crystal	case	functional	remark	vacuum level shift on adsorption [eV]
acetylacetone (enol) adsorbed on bare Si(111), with adatoms and rest atoms (2×2)	coverage 0.65 per nm², intact	r2SCAN+rVV10	at best metastable, as a reacted form is lower in r2SCAN+rVV10	-0.28